{"compound": "Fe2Co2Ni", "space_group": "R3m", "system": "-4.5% biaxial strain in the (0001) plane", "method": "MEAM (force field)", "ΔE vs. the undeformed cell [meV per atom]": 60.01, "half-trace of the in-plane stress tensor (compression negative) [GPa]": -20.86}
{"compound": "MgZnSnO4", "space_group": "Imma", "system": "under 6 GPa pressure", "method": "DFT-PBEsol", "remark": "doubtful", "directional harmonic mean hole mass ⟨1/mh*⟩⁻¹ [m_e]": 1.496}